Within PBEsol, the tetragonal AuCsH3 (100) surface (space group I4/mmm, no. 139) (9.3 Å slab) is found to have an electron affinity of 2.4 eV.
Within optPBE-vdW, the monoclinic Ga2SSe2 (010) surface (space group Cm, no. 8) (11.3 Å slab) is found to have an electron affinity of 4.4 eV.
the trigonal SnPb2S2Te (11-20) surface (space group P-3m1, no. 164) (4.3 Å slab) was studied in HSE06, where its electron affinity equals 3.1 eV.
An isolated sheet of monoclinic PtSn2Hf2Se10 (space group Cm, no. 8) (2L) was studied in rVV10, where its electron affinity equals 5.1 eV.
Within mTASK, the orthorhombic Cd3Se2Te (010) surface (space group Fdd2, no. 43) (13.2 Å slab) is found to have an electron affinity of 3.3 eV.
Within revTPSS, the orthorhombic PdSr2O3 (010) surface (space group Immm, no. 71) (8.0 Å slab) is found to have an electron affinity of 3.0 eV.
the trigonal AgYS2 (11-20) surface (space group P3m1, no. 156) (4.0 Å slab) was studied in vdW-DF3-opt1, where its electron affinity equals 3.6 eV.
A (11-20) film of Rb4BeP2 (about 9 Å thick (on the ordered crystal's own axes), with Cd for the outermost Be) was studied in HSE06, where its electron affinity equals 2.1 eV.